Computed values

crystal & system & theory & remark & initial-state part of the C 1s shift (relative to C bonded to 3 H and N in gaseous SiH2(NMe2)2, after adding the adsorbate-free surface's work function) [eV] \\
\hline
bare Ru(0001) & C atom (in C4H12N2Si; bonded to 3 H and N; one of 4 alike) of reacted SiH2(NMe2)2 (split into C4H13N2Si (on Ru) and H (on Ru)), coverage 0.99 per nm² & r2SCAN ΔSCF on r2SCAN+rVV10 geometries & not checked against measurements; other products may be lower & 1.21 \\